DFT results

[Ru(C2O4)2(OH)(H2O)]²⁻(aq) (octahedral, doublet, ligand bound by 4 carboxyl O; ligand, in any protonation state: oxalate) was studied in B3LYP-D4/C-PCM with 12 explicit outer waters, where its mean bond length from Ru to the ligand's carboxyl O equals 2.061 Å, its mean bond length from Ru to hydroxide equals 1.958 Å, its mean bond length from Ru to water equals 2.126 Å, its number of hydrogen bonds donated to the outer waters equals 3 and its number of hydrogen bonds accepted from the outer waters equals 9.